HSE run on PbLiRbF6 (space group P312), in the RbLiGeF6 lattice finished: average electron effective mass = 0.98 m0